{"formula": "substitutional carbon complex at sites B(0,-1), B(0,0), N(0,-1) and N(0,1) in hexagonal boron nitride under an applied strain of (+1%, +1%)", "xc": "HSE06", "Huang-Rhys factor S": 3.52, "Stark dipole [D]": 18.4, "triplet above the ground state [eV]": 1.26}